Q: What does HSE06 give for N on S's site beside a vacancy of S in the same plane in free-standing monolayer 2H-WS2 (remark: such values missed their lab check)?
A: The (1+/0) donor level above the valence band is -0.08 eV, the (1+/0) donor level below the conduction band is 2.45 eV, the ε(+1/0) vs. vacuum is -6.20 eV, the (0/1-) acceptor level above the valence band is 0.92 eV, the (0/1-) acceptor level below the conduction band is 1.44 eV and the ε(0/-1) vs. vacuum is -5.19 eV.

Q: What does HSE06 give for Ru at the Zr position (Ru_Zr) in monoclinic ZrO2 [#14] (net spin 2 μB at charge 0 and 1 μB at charge -1)?
A: The (0/1-) acceptor level above the valence band is 2.77 eV and the (0/1-) acceptor level below the conduction band is 2.52 eV.

Q: What does r²SCAN give for an O self-interstitial (O_i) in corundum (Al2O3) (net spin 1 μB at charge +1 and 0 μB at charge 0) (remark: this method missed its lab check)?
A: The (1+/0) donor level above the valence band is 0.55 eV and the (1+/0) donor level below the conduction band is 6.60 eV.

Task: estimate the HSE06 result for Ge at the Y position (Ge_Y) in cubic Y2O3 [#206] (on the 8a site with 6 O neighbours at a mean 2.28 Å) (remark: the host's gap may be too narrow; this method missed its lab check).
Answer: (1+/1-) transition level above the valence band 3.57 eV and (1+/1-) transition level below the conduction band 2.09 eV

In the lab, Si (Fd-3m) shows a defect level above the valence band of 0.73 eV (for Te, double donor, Te+/Te2+ (A-center), optical threshold, approximate, photo-ESR), a defect level below the conduction band of 0.2 eV (for Te, substitutional double donor, first ionization (0/+)), a defect level below the conduction band of 198.8 meV, or 0.1988 eV (for Te, donor, optical ionisation energy) and a defect level below the conduction band of 0.19 eV (for Te, deep donor, Te-implanted, pulsed ruby laser annealed, temperature-dependent Hall).
Task: estimate the r2SCAN with HSE06 band edges result for Te at a substitutional site (Te_Si) in Si.
Answer: (2+/1+) double donor level above the valence band 0.64 eV, (2+/1+) double donor level below the conduction band 0.50 eV, (1+/0) donor level above the valence band 0.94 eV and (1+/0) donor level below the conduction band 0.20 eV

Q: What does HSE06 give for a-In-Ga-O (In:Ga = 1:2) containing an O_i defect (at a site where it rests at charge 0 as a peroxide ion, with O bonded to Ga at 1.95 Å, In at 2.18 Å, and O bonded to In at 2.14 Å, In at 2.15 Å) (remark: a learned potential made the glass; not checked against measurements, and a related check on crystals missed; one site in one model; includes a lasting rearrangement of the glass)?
A: The (0/2-) transition level above the valence band is 2.09 eV.

Task: estimate the r2SCAN+rVV10 with spin–orbit coupling result for a vacancy of S beside a vacancy of S in the same plane in free-standing monolayer MoSSe (Janus 2H) (remark: such values missed their lab check).
Answer: (1-/2-) double acceptor level above the valence band 2.20 eV, (1-/2-) double acceptor level below the conduction band -0.60 eV and ε(-1/-2) vs. vacuum -3.61 eV

Q: What does DD-RSH-CAM give for interstitial Zn in Al7BN8 [Cm] (an ordered alloy) (remark: a lower state may be missing; the guest may have taken a host atom's site; this method missed its lab check)?
A: The (2+/1+) double donor level above the valence band is 3.44 eV, the (2+/1+) double donor level below the conduction band is 2.47 eV, the (1+/0) donor level above the valence band is 4.14 eV and the (1+/0) donor level below the conduction band is 1.78 eV.

Task: estimate the HISS result for an O self-interstitial (O_i) in bixbyite In2O3 [#206] (net spin 1 μB at charge -1 and 0 μB at charge -2) (remark: one charge is never the lowest (negative U); this method missed its lab check).
Answer: (1-/2-) double acceptor level above the valence band 2.45 eV and (1-/2-) double acceptor level below the conduction band 1.09 eV

Task: estimate the DD-RSH-CAM result for P at the Sc position (P_Sc) in monoclinic ordered Sc0.125Al0.875N [#8] (an ordered alloy).
Answer: (2+/0) transition level above the valence band 4.84 eV and (2+/0) transition level below the conduction band 1.17 eV

Task: estimate the r2SCAN with HSE06 band edges result for Ni at the Sn position (Ni_Sn) in rutile SnO2 (remark: less sure for a partly filled d or f shell; a charge may not be stable; the carriers may be the host's own; the host's gap may be too narrow; this method missed its lab check).
Answer: (2+/0) transition level above the valence band 0.20 eV and (2+/0) transition level below the conduction band 2.65 eV

Q: What does G0W0 from r2SCAN + r2SCAN+rVV10 relaxation energies give for a Ta interstitial defect (Ta_i) in cubic ordered InAs0.25P0.75 [#215] (an ordered alloy) (remark: a lower state may be missing; spin-orbit coupling matters here, and is left out; less sure for a partly filled d or f shell; not converged with the cell's size; not checked against measurements)?
A: The (2+/1+) double donor level above the valence band is 0.99 eV.